Computed values

bare CuO(111), reaction CuCl2(PMe3)* + PMe3(g) → CuCl2(PMe3)2* at a top Cu atom (originally bonded to 3 O), 1.39 nm² cell; rev-vdW-DF2//r2SCAN+rVV10 (remark: not checked against measurements; a state is an ion pair, not a neutral adsorbed molecule; a state may be metastable; an electron also moves, which the equation doesn't show; its electronic state is in doubt; r2SCAN+rVV10 distorts this crystal's cell); ΔE_uptake of the ligand: -0.94 eV
N replacing O near the interface of an amorphous HfO2 layer on amorphous In2O3, d_int = 0.6 Å (in a-In2O3, from interface #1); HSE06 (remark: one site in one model; shallow levels aren't counted; includes a wider rearrangement of the stack; a more oxidized form may be more stable); most stable charge state over the full EF range of the a-In2O3 bandgap: 5 e
Ru2Al3 (space group I4/mmm), Zr diffusion by exchange with a vacancy, substitutional on the Al site, paired with an Al vacancy, chemical potentials limited by the elemental phases or spontaneous vacancy formation, competing compounds neglected; PBEsol on r2SCAN geometries (remark: the same calculation in r2SCAN missed its lab check; a lower, disordered structure isn't counted; an upper bound; diffusion in real samples may be far faster); diffusion activation energy at the equilibrium vacancy concentration under Ru-rich conditions: 3.34 eV; diffusion activation energy at the equilibrium vacancy concentration under Al-rich conditions: 4.46 eV
β-Si3N4, complex formed by a Hf-for-Si substitution and a N-site vacancy, charge -2, spin 1/2, on the N site with 3 Si at a mean 1.74 Å, about Cs symmetry, nucleus: Si with 4 N at 1.68 to 1.75 Å, 3.29 Å from the atom with the most spin; r2SCAN on HSE06 geometries; Voronoi atomic spin population ρ: 0.008 electrons
a-In–Ga–Zn–O with cation ratio In:Ga:Zn = 3:2:1, O atom (bonded to 2 In and 2 Ga; 3.31 Å from the defect) at interstitial H (charge +1; as a hydroxyl; nearest metals Ga at 2.4 Å, Ga at 2.6 Å, Ga at 2.6 Å, In at 2.6 Å and In at 2.9 Å); r²SCAN (remark: such values missed their lab check; a learned potential made the glass); NQCC C_Q for ¹⁷O: 3.59 MHz; η (EFG): 0.41
amorphous phase of LaAlO3, reaction Al-O + H2O → Al-OH + H-O of one molecule with one Al-O bond, at one 1.76 Å bond picked for a low transition state and for a low product, with the attacked Al bonded to 4 O, and the leaving O to 2 Al and 1 La at angles of 95° and 121° to the bond; PBE0-D3(BJ) on r2SCAN+rVV10 geometries (remark: a learned potential made the glass; the attacked bond doesn't fully break); calculated E_LUMO − E_HOMO at Γ for the TS cell: 6.04 eV; calculated zone-center band gap of the reacted supercell: 6.10 eV
gas-phase protolysis TaH3Cp2 + HI → TaH2Cp2I + H2; ωB97M-V//ωB97X-D3(BJ) (remark: this method missed its lab check on activation energies); enthalpy of the singlet transition state relative to the separated reactants at 298 K: 45.6 kJ mol⁻¹
Q³ α-cristobalite SiO2(101) surface (4.9 SiOH nm⁻²), band of the antisymmetric deformation of CH3 bonded to O (4 modes per cell) at the reacting site after the step O-Hf(OMe)3* + H2S → O-Hf(OMe)2(SH)* + MeOH (earlier: Hf(OMe)4 monomer binds at O-H and loses OMe as MeOH), in-plane cell area of 1.6 nm²; rev-vdW-DF2 (remark: not checked against measurements; the product may have lower forms); infrared band strength per cell for out-of-plane polarisation: 9.3 km/mol
amorphous ternary oxide containing indium and zinc in a mole ratio of 1 to 5, Zn atom (bonded to 4 O; to 5 O without the defect; 2.17 Å from the defect) at an O vacancy (charge 0; the missing O was bonded to 1 In and 3 Zn; nearest metals In at 2.1 Å, Zn at 2.2 Å, Zn at 2.5 Å, Zn at 2.7 Å and Zn at 3.1 Å); HSE06 on r2SCAN geometries (remark: such values missed their lab check; a learned potential made the glass; it may ionize in a larger cell); QCC C_Q for Zn-67: -18.7 MHz
O vacancy near the interface of HfO2 on SiO2 on Si(110), 0.4 Å into the amorphous SiO2 from interface 3, the second interface of SiO2 with HfO2, total charge 0, reaction: Si-Si + H2 → Si-H + H-Si; HSE06 (remark: one path at one site in one model; the reactants have a lower arrangement; not checked against measurements); initial-state energy on the reaction path, measured from the bare neutral site and isolated H2: 0.40 eV
bare Rh(111), N atom (in C8H24N4Ta; bonded to 2 C and Ta, and to Rh of the surface; one of 2 alike) of reacted Ta(NMe2)5 (split into C8H24N4Ta (on Rh) and C2H6N (on Rh)), coverage 1.01 per nm²; RPBE ΔSCF on r2SCAN+rVV10 geometries (remark: not checked against measurements; other products may be lower); core-level N 1s binding-energy shift (relative to N bonded to 2 C and Ta in gaseous Ta(NMe2)5, a mean over 5 such atoms, after adding the adsorbate-free surface's work function): 0.54 eV
the aqueous cleavage of the Si-O bond of SiF3-OGa(OH)2(H2O) (a cluster model of a silicate of Ga) by HF2⁻, 3 further explicit waters, etchant at 1 mol/L, associative path; ωB97M-V/SMD//B3LYP-D4 (remark: this method missed its lab check; includes the metal's uptake of water; the metal may hold too few waters; forms with a further bridge, which can be much lower, were left out); ΔE(IM3, adduct) relative to separated reactants: -152.0 kJ mol⁻¹; ΔE_elec(TS4), 3 H transfers, referenced to separated reactants: -98.7 kJ mol⁻¹; E(adduct INT4) − E(separated reactants): -99.5 kJ mol⁻¹; electronic energy of the fifth transition state (Si–O bond breaking) relative to the isolated reactants: -94.5 kJ mol⁻¹; ΔEel(separated reactants → product complex): -100.0 kJ mol⁻¹
amorphous Ga-Zn oxide (Ga:Zn = 5:1), Ga atom (neighbours O at 1.84, 1.86 and 1.89 Å; H at 1.58 Å; nearest metal Ga at 2.77 Å; 1.58 Å from the defect) at an O vacancy with one H 2.4 Å away (charge -1; as H on metal; the missing O was bonded to 2 Ga and 1 Zn; the metals nearest to the vacant site are Ga at 1.5 Å, Zn at 1.7 Å, Ga at 2.1 Å, Ga at 2.6 Å and Ga at 2.9 Å); HSE06 on r2SCAN geometries (remark: such values missed their lab check; a learned potential made the glass; metals trap two of the electrons); ⁷¹Ga quadrupolar coupling constant C_Q: 13.5 MHz; η (EFG): 0.41
bare α-Al2O3 (1-102) substrate, O atom (bonded to C, and to Al of the surface; accepting an H bond from O) of intact adsorbed acetylacetone (enol), adsorbed at an areal density of 0.82/nm²; PBEsol ΔSCF on r2SCAN+rVV10 geometries (remark: not checked against measurements; at best metastable, as a reacted form is lower); ΔBE(O 1s) relative to gas-phase acacH (O bonded to C): 0.95 eV
β-Ga2O3, Si interstitial, charge state +4, free-carrier scattering neglected, defect concentration 1 × 10²⁰ cm⁻³, directionally averaged; r2SCAN + T-matrix and Boltzmann transport (remark: this method missed its lab check on dopants that give free carriers; the defect's scattering is probably a little low; rough, as a distortion around the defect is nearly unstable); lattice thermal conductivity κL at 300 K for a boundary mean free path of 20 nm: 4.06 W m⁻¹ K⁻¹; lattice thermal conductivity κL at 300 K for a boundary mean free path of 100 nm: 5.50 W m⁻¹ K⁻¹; lattice thermal conductivity κL at 300 K for a boundary mean free path of 1000 nm: 7.43 W m⁻¹ K⁻¹
zero-bias junction of w-Al0.67Sc0.33N(0001) with Ti-terminated TiN(111) on both sides, 8 cation planes thick, ordered alloy with zigzag chains of the rarer cation, rock-salt TiN strained to fit the film, abrupt single-domain model, with Al in place of all the outermost cations at its top interface, polarized toward the top interface, planes counted from the interface that the polarization points away from; r2SCAN+rVV10 (remark: not checked against measurements; the electrode is strained by up to 5.6%); layer-projected DOS at the Fermi energy, cation layer 7: 0.011 per eV per cation; layer-projected DOS at the Fermi energy, cation layer 8: 0.0093 per eV per cation
gaseous IrCl2Br2, name: dibromodichloroiridium; binary-encounter-Bethe (BEB) theory on G0W0 levels//ωB97X-D3(BJ) (remark: not checked against measurements; a ground state's spin is unsure); electron collisional ionisation rate coefficient in a Maxwellian plasma with kT_e = 2 eV: 6.2e-16 m³/s; electron collisional ionisation rate coefficient in a Maxwellian plasma with kT_e = 3 eV: 5.1e-15 m³/s; electron collisional ionisation rate coefficient in a Maxwellian plasma with kT_e = 5 eV: 3.3e-14 m³/s; electron collisional ionisation rate coefficient in a Maxwellian plasma with kT_e = 10 eV: 1.6e-13 m³/s
gaseous ZnEtPh, name: ethyl(phenyl)zinc; binary-encounter-Bethe (BEB) theory on G0W0 levels//ωB97X-D3(BJ) (remark: not checked against measurements); total electron impact ionisation cross-section at 70 eV: 23.4 Å²; total electron impact ionisation cross-section at 100 eV: 22.8 Å²; total electron impact ionisation cross-section at 200 eV: 18.4 Å²; total electron impact ionisation cross-section at 500 eV: 11.2 Å²; total electron impact ionisation cross-section at 1000 eV: 6.90 Å²
pristine (-111) facet of m-HfO2, Ti atom (in I3Ti; bonded to 3 I, and to 2 O of the surface) of reacted TiI4 (split into I3Ti (on Hf and O) and I (on Hf)), adsorbed at an areal density of 0.76/nm²; HSE06 ΔSCF on r2SCAN+rVV10 geometries (remark: not checked against measurements; other products may be lower; less sure, as electrons probably drifted into a level that the hole pulls down; less sure for a transition metal in a compound); core-level Ti 2p3/2 binding-energy shift (relative to Ti bonded to 4 I in gaseous titanium tetraiodide): -0.67 eV
antiparallel bilayer of CdI2-type ZnBr2 on ZrS2 with AbC BaC stacking, anion positions in capital letters, lowest plane first, strained to remove the lattice mismatch; rev-vdW-DF2 (remark: not checked against measurements; sensitive to the choice of valence shells); ΔE vs. AbC AcB stacking: 11.16 meV per unit cell; interlayer spacing d (between the facing atomic planes): 3.160 angstrom
Hf-O bond cleavage in the Hf(OH)3-OZr(OH)3 cluster model of doped or mixed HfO2 by H3PO4 in aqueous solution, extra explicit H2O: 3, etchant: 1 mol/L, path: alternative to lowest found, mechanism: metal binds incoming group first; LC-ωPBE-D3(BJ)/SMD//B3LYP-D4 (remark: this method missed its lab check; a structure keeps a stray imaginary mode; the metal has fewer neighbors than in many solids, so may react far more easily than its film; the metal may hold too few waters; ωB97M-V's barriers on metals are below measured ones; forms with a further bridge, which can be much lower, were left out); Gibbs energy of activation at 25 °C taken as the largest increase from the reactants or any preceding minimum: 61.0 kJ mol⁻¹
cubic Sc2O3, Ti interstitial, at the lowest point of the migration energy curve; HSE06 (remark: the supercell may bias an open shell's anisotropy; not checked against measurements); lowest principal value of the defect elastic dipole, q = +2, Fermi energy at the valence-band maximum (expansion positive): 11.8 eV; intermediate principal value of the elastic dipole tensor (positive = expansive) for charge state +2, Fermi level at the VBM: 11.8 eV; highest elastic dipole principal value for the defect with charge +2, Fermi level at the top of the valence band (expansion positive): 13.9 eV
the (11-26)[1-100] symmetric tilt grain boundary in hcp Hf; LAK + Landauer transport (remark: the same calculation in r2SCAN missed its lab check; a lower structure may exist); areal resistance: 1.69 fΩ m²; 1 − T̄ (T̄ = mean electron transmission probability): 48.1 %; Landauer conductance divided by cross-sectional area: 0.2843 ×10¹⁵ S/m²
ferroelectric SrBi2Ta2O9, Pt interstitial; r²SCAN; shortest Pt–O separation, defect charge +5: 1.95 angstrom; shortest Pt–O separation, defect charge +4: 2.01 angstrom; shortest Pt–O separation, defect charge +2: 2.01 angstrom
interstitial carbon close to the interface of nitridated SiO2 on the polar faces of 4H-SiC, 5.4 Å into the 4H-SiC from interface 2, the C face, (000-1), of 4H-SiC against nitrided SiO2, bonded to 1 C + 2 Si at charge +2, bonded to 4 Si at charge -2; TASK (remark: one site in one model; shallow levels aren't counted; the defect moves or rebonds away from this site; its depth differs with its charge); equilibrium defect charge at EF − EV = 0, referenced to the 4H-SiC valence band: 2 e; thermodynamically stable charge state with the Fermi level at the 4H-SiC CBM: -2 e
a-In–Ga–Zn–O with cation ratio In:Ga:Zn = 1:4:1, O atom (bonded to 2 Ga and 2 Zn; 3.67 Å from the defect) at an O vacancy (charge 0; the missing O was bonded to 3 Ga and 1 Zn; nearest metals Ga at 1.4 Å, Ga at 1.8 Å, Ga at 2.4 Å, Zn at 2.5 Å and Ga at 3.7 Å); r²SCAN (remark: not checked against measurements; a learned potential made the glass; with the core hole its sign may differ); O 1s binding energy shift without final-state effects, relative to the O average in the defect-free film: 0.55 eV; O 1s binding energy shift without final-state effects, relative to the same atom in the absence of the defect: 0.02 eV
Si-Si oxidation in the Si(SiH3)2(OH)-SiH3 silicon cluster model by H2O2(aq), 4 additional explicit water molecules, 1 M etchant, stepwise oxidation; ωB97M-V/C-PCM//B3LYP-D4 (remark: this method missed its lab check; in ωB97M-V/SMD it lies below a neighboring minimum, so is no barrier from that side); ΔG‡(TS1) vs. separated reactants (Si–O formation + H transfer, 25 °C): 78.1 kJ mol⁻¹
unsupported (0001) nanosheet of 7 cation layers taken from the wurtzite polymorph of AlN (P6_3mc), 2×2 cell, 3 pairs of OH⁻ (+ face) and H⁺ (− face), 1 Al → Ga per 33 Å² cell, dopants in the outermost cation plane at the + face; LDA on r2SCAN+rVV10 geometries (remark: the same calculation in r2SCAN+rVV10 missed its lab check); Ga dopant segregation energy referenced to the mid-film position, negative for favorable segregation: 0.056 eV per Ga
quartz-type GeO2, Rh-for-Ge substitution; r2SCAN with HSE06 band edges (remark: less sure for a partly filled d or f shell; a charge may not be stable; an unsure finite-size correction; the host's gap may be too narrow); E(-1/-3) - E_VBM: 5.45 eV; E_CBM - E(-1/-3): 0.04 eV
4H-SiC, S-for-C substitution, 4H polytype, charge +1, spin 1/2, on the hexagonal site of C, about Cs symmetry, nucleus: C with 4 Si at 1.84 to 1.89 Å, 1.84 Å from the atom with the most spin; r2SCAN on HSE06 geometries (remark: in a test radical the isotropic part was over 25% off the all-electron value); A_iso(¹³C): 38.8 MHz; anisotropic ¹³C HFC A_aniso (A∥ = A_iso + 2A_aniso): 0.87 MHz
wurtzite Zn0.67Mg0.33O with Se on 2.08% of the anion sites, stress-free, one quasi-random Zn32Mg16O47Se cell; HSE06 on r2SCAN+rVV10 geometries (remark: this method missed its lab check); calculated energy band gap (counting any defect levels): 2.88 eV
HfZrO4 (space group Pc), complex formed by an O-site vacancy and a Zr-site vacancy, on the O sublattice with 1 Hf and 2 Zr neighbours, average bond length 2.11 Å, total magnetization 1 μB for q = +1 and 0 μB for q = 0, in a metastable structure at q = +1; DD-r2SCAN; E(+1/0) - E_VBM: 1.34 eV; E_CBM - E(+1/0): 4.99 eV